Formula, Symmetry, Case, Functional, Remark, Result
LiBa2RuO6, R-3m, "Mg substituting for Li, 1 in 4", DFT (PBEsol), -, density of states within about 0.4 eV of the Fermi level 0.507 states/eV per atom; spin polarisation near the Fermi level 28.87 %; net spin moment of the cell 4.035 μB; largest spin moment on one atom 0.729 μB
LaY4Ag, P4/mmm, "Cd substituting for Ag, 1 in 4", r2SCAN+rVV10, -, density of states within about 0.4 eV of the Fermi level 1.378 states/eV per atom
ordered Hf₂.₅Ti₁.₅CN₂, "P1, no. 1", -, DFT (PBEsol), -, density of states within about 0.4 eV of the Fermi level 0.321 states/eV per atom; energy of mixing from Hf4CN2 and Ti4CN2 in the P1 structure 37.29 meV/atom
Zn₃Mg₄, "P6/mmm, no. 191", -, HSE03, -, density of states within about 0.4 eV of the Fermi level 0.285 states/eV per atom
Cu₂Ni₅Ir, "Immm, no. 71", -, DFT (LDA), -, density of states within about 0.4 eV of the Fermi level 1.549 states/eV per atom
NbHf₂Sb, "P4/mmm, no. 123", -, DFT (PBEsol), -, density of states within about 0.4 eV of the Fermi level 0.664 states/eV per atom; shear modulus (Hill average) 73.34 GPa; Young's modulus (Hill average) 186.7 GPa; elastic constant C11 213.2 GPa; elastic constant C12 113.8 GPa; elastic constant C13 82.26 GPa
Zr2Ni2Si3, P21/m, -, hybrid DFT (HSE06), -, density of states within about 0.4 eV of the Fermi level 0.302 states/eV per atom
ordered Zr₀.₄Ti₀.₆C, "R-3m, no. 166", "neutral vacancy on the C sublattice (site 2 of 3), simulation box of 40 atoms", hybrid DFT (HSE06), -, density of states within about 0.4 eV of the Fermi level 0.141 states/eV per atom
InLa₇, "Fm-3m, no. 225", -, optB88-vdW, -, density of states within about 0.4 eV of the Fermi level 1.512 states/eV per atom
L12 Ru₃Nb, -, "Co-on-Ru substitution, with 16.7% cobalt", DFT (LDA), -, density of states within about 0.4 eV of the Fermi level 1.075 states/eV per atom
In₇Ag₄Au, "Amm2, no. 38", "neutral vacancy on the Ag sublattice, simulation box of 24 atoms", rev-vdW-DF2, -, density of states within about 0.4 eV of the Fermi level 0.393 states/eV per atom
Al₃Rh₂, "P-3m1, no. 164", -, HSE12, -, density of states within about 0.4 eV of the Fermi level 0.395 states/eV per atom
Hf₄SnC₂Bi, "P-6m2, no. 187", "Al-on-Sn substitution, substituted fraction x = 1/4", DFT (r2SCAN), -, density of states within about 0.4 eV of the Fermi level 0.369 states/eV per atom
Ti5Sn3, P63/mcm, "Rh substituting for Ti (8-fold site), 1 in 20", DFT (r2SCAN), -, density of states within about 0.4 eV of the Fermi level 0.873 states/eV per atom
A15 V₃Sb, -, "Sn-on-Sb substitution, substituted fraction x = 1/8", vdW-DF-cx, -, density of states within about 0.4 eV of the Fermi level 0.963 states/eV per atom
AlNi₂Nb, "P4/mmm, no. 123", "Au-on-Ni substitution, with 25% gold", r2SCAN+SOC, -, density of states within about 0.4 eV of the Fermi level 0.705 states/eV per atom
La5Pd2Ga, Fmmm, -, r2SCAN+SOC, "doubtful: the average over energy may be far from the value at the Fermi level itself, and can even change the other way", density of states within about 0.4 eV of the Fermi level 1.032 states/eV per atom
Pt₂CoCr, "P4/mmm, no. 123", -, SCAN+rVV10, -, density of states within about 0.4 eV of the Fermi level 1.010 states/eV per atom; spin polarisation near the Fermi level -4.70 %; largest spin moment on one atom 2.977 μB
NaCl-type indium monoarsenide, -, -, HISS, doubtful, density of states within about 0.4 eV of the Fermi level 0.359 states/eV per atom
CoIrNiW, "Ama2, no. 40", -, hybrid DFT (HSE06), -, density of states within about 0.4 eV of the Fermi level 0.416 states/eV per atom; spin polarisation near the Fermi level 7.86 %; largest spin moment on one atom 1.947 μB
Pd₄HfCa₃, "P4/mmm, no. 123", "Ti-on-Hf substitution, substituted fraction x = 1/4", DFT (LDA), -, density of states within about 0.4 eV of the Fermi level 0.536 states/eV per atom
GaRuSr₂, "R3m, no. 160", -, DFT (r2SCAN), -, density of states within about 0.4 eV of the Fermi level 0.657 states/eV per atom
MoNb₂Ti, "Fm-3m, no. 225", -, r2SCAN+rVV10, -, density of states within about 0.4 eV of the Fermi level 1.348 states/eV per atom
GaPt₆Ti, "P4/mmm, no. 123", "neutral N at an interstitial site, simulation box of 32 atoms", DFT (r2SCAN), -, density of states within about 0.4 eV of the Fermi level 0.481 states/eV per atom